Simulation summary

DFT (PBE) gives Tb2Mg3Ni2 [Cmmm] a ΔH_f of -0.28 eV per atom.

HSE06 with spin-orbit coupling predicts that KIF4 [I4/mcm] has an E_g^dir − E_g (HSE06+SOC) of 0.01 eV.

DFT (PBE) predicts that the tetragonal CeC2(110) surface [I4/mmm] has a surface energy σ of 0.69 J/m2.

r2SCAN meta-GGA gives ZnMnFe2S4 [I-42m] (remark: the magnetic order is undecided) a maximum on-site magnetic moment of 4.04 Bohr magnetons and a volume magnetization μ_0M of 0.00 T.

r2SCAN+U predicts that CrTiF5 [C2/c] has a density of 3.34 g/cc and an E_compound − E_competing phases of 15 meV atom⁻¹.

r2SCAN+U predicts that CoMn2F6 [Immm] has a net magnetic moment μ of 0.78 μB/atom.

r2SCAN meta-GGA predicts that BaAl2Te4 [P4/nbm] has a density of 4.62 g/cc, an E_compound − E_competing phases of -71 meV atom⁻¹ and a cohesive energy of 3.70 eV per atom.

r2SCAN meta-GGA gives KNaS [P-43m] a volume of 28.2 Å³/atom.